As measured, bulk Sb2S3 (Pnma) has a smallest direct gap of 1.72 eV (single crystal, direct, optical absorption). Calculations on a 2D form of Sb₂S₃ in R-3m (1 layer) with HSE06@PBE yield a theoretical direct band gap of 1.402 eV.
Calculations on a neutral Ge vacancy (V_Ge) (site 2 of 4) in ordered Ge₀.₇Si₀.₃ in Imm2 (30-atom cell, Si-rich) with PET-OMat-S (machine-learned potential) yield a formation enthalpy of 2.54 eV.
Calculations on ordered Sc₀.₆Al₀.₂In₀.₂N in Cmcm with r²SCAN (remark: doubtful) yield a directional harmonic mean hole mass ⟨1/mh*⟩⁻¹ of 0.505 m0.
Calculations on a (11-20) slab of ZnSnBi₂ in R3m (4.7 Å film) with GGA-PBE yield an avg. NN distance rNN of 2.794 Å, a film thickness t from the outermost nuclear positions of 3.238 Å and a smallest interatomic separation of 2.727 Å.
With RPBE, we obtain for a neutral native Co interstitial (Coᵢ) in CoNiSi₄ in R-3m (24-atom cell) an electronic density of states near the Fermi level (within about 0.4 eV) of 0.216 states/eV per atom.
Calculations on a (1 1 1) slab of antifluorite K₂Te (14.3 Å film) with GGA-PBE yield an ionisation energy of 3.52 eV.
With DFT-LDA, we obtain for an Al-for-Ge substitution (Al_Ge) in Ge₃N₄ in I-43d (1 in 12) a total spin magnetic moment of the cell of 1 μB and a maximum local spin moment of 0.059 μB.
With GGA-PBE, we obtain for a neutral Pt vacancy (V_Pt) in LaPt₄In in F-43m (24-atom cell, from the pure elements) (remark: doubtful: it includes the strain energy of another functional's geometry) a formation enthalpy of 1.50 eV.
In experiments on Ta (Im-3m), the mean surface energy is 2.5 J/m² (solid-vapor, at the melting point). With PET-OMat-S (machine-learned potential), we obtain for the (110) surface of Ta in Im-3m (13.9 Å film) an E_surf of 2.22 J/m2.
Calculations on ordered TlGaSe₁.₅Te₀.₅ in R3m with r2SCAN+D3(BJ) yield an a of 3.989 Å and a c of 49.94 Å.
With PET-MAD-S 1.6 (machine-learned potential), we obtain for zinc-blende GaSb in F-43m a volume per atom of 28.9 A^3/atom.
With r2SCAN+rVV10, we obtain for a (10-10) slab of FePd in P6₃/mmc (9.3 Å film) (remark: doubtful: it includes the strain energy of another functional's geometry) an E_surf of 1.89 J/m2.
Measurements on bulk AlP (zincblende, F-43m) find a smallest direct gap of 3.62 eV (300 K, excitonic gap, photoluminescence). Calculations on a (10-10) slab of 2H-AlP (10.0 Å film) with HSE yield a theoretical direct band gap of 2.761 eV.
Calculations on a 2D form of Sb₂SeTe₂ (under +1.2% of biaxial strain in its plane) with GGA-PBE yield an a of 4.283 Å and a distance between the outermost atomic planes of 7.018 Å.
With HSE06@PBE, we obtain for BiSb₃Se₂Te₄ in Pm a theoretical band-gap energy of 0.43 eV.
Calculations on Ni2Al5 in C2/m with DFT-LDA (remark: doubtful: it includes the strain energy of another functional's geometry) yield a formation enthalpy of -0.33 eV per atom.
When NaCrSe2 (R-3m) is measured, the ordered moment is 2.3 μB (for Cr, neutron diffraction). With DFT-LDA, we obtain for NaCrSe2 in R-3m a maximum local spin moment of 2.878 μB.
Calculations on a (11-20) slab of TiVC₂ in R-3m (7.5 Å film) with GGA-PBE yield an E_surf of 3.22 J/m2.
Calculations on CoNiPd2Si8 in Pmmm with r²SCAN yield an electronic density of states near the Fermi level (within about 0.4 eV) of 0.238 states/eV per atom and a ΔH_mix relative to CoNi₃Si₈ (Pmmm) and CoPd₃Si₈ (Pmmm) of 12.15 meV atom⁻¹.
Calculations on YSc2Al3N6 in P2/m with rVV10 (remark: doubtful: it includes the strain energy of another functional's geometry) yield a ΔH_mix relative to YSc₅N₆ (P2/m) and YAl₅N₆ (P2/m) of 132 meV atom⁻¹.
Calculations on a (0 1 0) slab of ordered CdSe₀.₂₅Te₀.₇₅ in Cm (4.6 Å film) with GGA-PBE yield an E_surf of 0.15 J/m2.
Calculations on the (110) surface of IrCoCdSi in P4mm (4.0 Å film) with optB88-vdW (remark: doubtful: it includes the strain energy of another functional's geometry) yield an E_surf of 1.77 J/m2.
With MACE-MPA-0 (machine-learned potential), we obtain for TaW2N3 in R32 a volume per atom of 10.2 A^3/atom.
Calculations on the (001) surface of rock-salt MnO in Fm-3m (10.8 Å film) with SevenNet-0 (machine-learned potential) (remark: not the ground state) yield an E_surf of 0.55 J/m2.
Calculations on a S-for-N substitution (S_N) (site 2 of 3) in Hf₃CN₂ in P2/m (1 in 8) with DFT-LDA yield an electronic density of states near the Fermi level (within about 0.4 eV) of 0.267 states/eV per atom.
Calculations on Al on a lattice site (Al_Si) in diamond cubic Si in Fd-3m (1.85% Al) with GGA-PBEsol yield an a of 5.451 Å, an average nearest-neighbor distance at the 4-coordinate dopant site of 2.416 Å and an atomic volume change ΔΩ/Ω0 of 0.557 %.
With HSE06@PBE, we obtain for a 2D form of ordered In₀.₅Ga₀.₅Se in Pm (2 layers) a theoretical band-gap energy of 1.82 eV.
With DFT-LDA, we obtain for a Cd-for-Ga substitution (Cd_Ga) (4-fold site) in SrGa₄ in I4/mmm (12.5% Cd) an electronic density of states near the Fermi level (within about 0.4 eV) of 0.273 states/eV per atom.
Calculations on a (0 1 0) slab of ordered Sn₀.₅Ge₀.₅N in Ima2 (3.8 Å film) with GGA-PBEsol yield an ionisation energy of 5.01 eV.
With PBE+D3(BJ), we obtain for a 2D form of BiInSb₂Te₆ in Cm (1 layer) an avg. NN distance rNN of 2.995 Å, a distance between the outermost atomic planes of 7.397 Å, an a of 4.269 Å and a lattice parameter b of 7.354 Å.
Calculations on the (100) surface of HfTiMo2Si4 in C2/m (18.8 Å film) with r²SCAN yield an E_surf of 2.23 J/m2.
With GGA-PBEsol, we obtain for ordered Al₀.₂₅In₀.₇₅Sb in P-43m a formation enthalpy of -0.08 eV per atom.